Computed values

1. InAlSb2 (space group P-4m2): the study of doping limits (r2SCAN+rVV10, against HSE06's band edges) n-type doping limit below the conduction band minimum -0.08 eV, p-type pinning energy relative to the VBM -0.55 eV, lower of the n-type and p-type doping limits -0.55 eV
2. Ga27As26N (space group #1): the study of doping limits (r2SCAN, against HSE06's band edges) n-type doping limit below the conduction band minimum 0.01 eV, p-type pinning energy relative to the VBM -0.54 eV, lower of the n-type and p-type doping limits -0.54 eV
3. Cu2CdSiSe4 (space group Pmn21): the study of doping limits (r2SCAN+rVV10, against HSE06's band edges) n-type doping limit below the conduction band minimum 0.793 eV, p-type pinning energy relative to the VBM 0.05 eV
4. vacancy-ordered double perovskite cesium tin(IV) bromide: the study of doping limits (r2SCAN, against HSE06's band edges) n-type doping limit below the conduction band minimum -0.71 eV, p-type pinning energy relative to the VBM 0.40 eV, lower of the n-type and p-type doping limits -0.71 eV